DFT results

Q: What does PBEsol give for In2Pd5Ge (100) [Pbam] (slab thickness = 14.0 Å)?
A: The DOS within ~0.2 eV of EF is 0.383 states/eV per atom.